First-principles data

formula	space group	case	functional	remark	equilibrium activation energy Q for diffusion via Hf vacancies in the Hf-rich limit, measured from its lowest-energy site [eV]	equilibrium activation energy Q for diffusion via Hf vacancies in the B-rich limit, measured from its lowest-energy site [eV]
hafnium boride HfB2	P6/mmm	dissolved Ir, rich limits set by the pure elements or spontaneous vacancies, ignoring other compounds	PBEsol on r2SCAN geometries	the same calculation in r2SCAN missed its lab check; may not be converged with the cell's size; this route is in doubt	11.89	6.48